Computed values

r²SCAN+rVV10 predicts that orthorhombic TiSnF8 (titanium tin fluoride) (space group No. 31) has a ΔHf of -3.1 eV atom⁻¹.
HSEsol predicts that orthorhombic CsCuTe (cesium copper telluride) (space group No. 63) has a ΔHf of -0.7 eV atom⁻¹.
DFT-r2SCAN predicts that Ac2VTcO6 (space group R-3) has a ΔHf of -3.0 eV atom⁻¹.
r²SCAN+U predicts that trigonal Ca7Fe2O10 (calcium iron oxide) (space group No. 164) has a ΔHf of -2.9 eV atom⁻¹.
DFT-PBE predicts that tetragonal Pd2OCl2 (palladium(II) oxychloride) (space group No. 141) has a ΔHf of -0.5 eV atom⁻¹.
DFT-r2SCAN predicts that tetragonal intermetallic MgHg2 (space group No. 139) has a ΔHf of -0.1 eV atom⁻¹. When it is measured, the formation enthalpy is -60.5 kJ/mol (298 K, Knudsen effusion mass spectrometry).
r²SCAN+rVV10 gives monoclinic BeCN2 (space group No. 7) a ΔHf of -0.6 eV atom⁻¹.
DFT-r2SCAN gives hexagonal intermetallic YFeNi4 (space group No. 187) a ΔHf of -0.2 eV atom⁻¹.